Computed values

Compound	Symmetry	Case	Method	Energy relative to the unstrained structure [meV atom⁻¹]	Uniaxial stress (tension positive) [GPa]
CsErCdTe₃	No. 63	[001] axis strained uniaxially by +1.5%	SevenNet-l3i5 (machine-learned potential)	0.964	0.525